First-principles data

* the reaction HCOOH* → CHOH* + O* on Ru(0001) precovered with 2.9 PF3 per nm², 1.02 nm² cell: optB88-vdW//rev-vdW-DF2 (remark: the same calculation in rev-vdW-DF2 missed its lab check on clean surfaces' barriers; any barrier to entering the layer is left out) Ea,app (from the gas-phase reactant) -0.19 eV
* bare Pd(111), ordered monolayer of the thiol C12H26S (R-SH → RS* + ½ H2, R = dodecyl), 4.36 molecules per nm², 2 per cell: optB88-vdW on rev-vdW-DF2 geometries (remark: this kind of calculation missed its lab check; r2SCAN+rVV10's magnetism here may be an artefact; such changes were mostly too negative; noisy by about 0.05 eV) WF shift vs. uncoated substrate -1.66 eV
* amorphous Ga-Zn oxide (Ga:Zn = 1:1), Ga atom (bonded to 4 O; 3.72 Å from the defect) at interstitial H (charge +1; as a hydroxyl; nearest metals Ga at 2.4 Å, Zn at 2.4 Å, Ga at 2.7 Å, Ga at 2.7 Å and Zn at 2.9 Å): HSE06 on r2SCAN geometries (remark: such values missed their lab check; a learned potential made the glass; includes a lasting rearrangement of the glass) ⁷¹Ga quadrupole coupling C_Q (eQV_zz/h) -12.7 MHz
* Mo on the Si sublattice at the Σ5 (310)[001] symmetric tilt GB of NiSi2 with the fluorite structure, 0.92 nm² per solute atom: r2SCAN (remark: not checked against measurements; may depend strongly on the coverage; the fracture surfaces are metastable; the cut leaves faces that lie above the crystal's plain ones) Rice-Wang change in work of separation per solute atom, solute at its most stable site on either fracture surface (negative if embrittling) 0.57 eV, ΔW_sep per unit area with the solute on its preferred fracture surface, at the most stable site 0.10 J/m^2, free-surface segregation energy from its most stable form, off the lattice sites beside an empty Si site, in bulk NiSi2 (negative if bound) (solute at its most stable site on either fracture surface) 0.05 eV